Calculated properties

Ga2PSb in R3m, No. 160 by r2SCAN → lowest ω_opt(Γ) (< 0 if imaginary) 41.83 cm-1
Au6LiAg in Cmmm, No. 65, +0.75% uniaxial strain along [010] by PBEsol → lowest ω_opt(Γ) (< 0 if imaginary) 54.15 cm-1
BeZn4S5 in R3m, No. 160 by PET-OMAD-S (machine-learned potential) → lowest ω_opt(Γ) (< 0 if imaginary) 50.94 cm-1, mean κ_lat (T = 300 K) 22.36 W/mK, in-plane (⊥ c) lattice thermal conductivity at 300 K 24.18 W/mK, average κL at 300 K (isotopically pure) 23.98 W/mK
NiAu2CuSn2 in Immm, No. 71, +0.75% uniaxial strain along [001] by PBEsol → D(E) averaged from about 0.2 eV below to about 0.2 eV above EF 0.426 states/eV per atom, total energy per atom referenced to zero strain 0.354 meV per atom, uniaxial stress (+ tensile, − compressive) 0.909 GPa
Cs2PtF4Cl2 in I4/mmm, No. 139 by MGGAC → conduction-band effective mass 0.99 m0
Ca4PCl5 in C2/m, No. 12, -2% uniaxial strain along [100] by r2SCAN → static relative permittivity 7.0
GaAl4N2P3 in I-4m2 by r2SCAN → cell volume per atom 15.8 A^3/atom
RuNi2Cu in P-6m2, No. 187, -2.25% uniaxial strain along [1-100], other dimensions held by PBEsol → EPC constant λ 0.263, electron mean free path (EMFP) at 300 K 8.576 nm